Simulation summary

compound & system & method & remark & work function [eV] \\
\hline
TaMoS$_2$Se$_2$ & freestanding sheet & BEEF-vdW & doubtful & 6.13 \\
NbWTe4 & sheet, +0.5% uniaxial strain in its plane, at right angles to a shortest lattice vector & DFT (r2SCAN) & - & 5.07 \\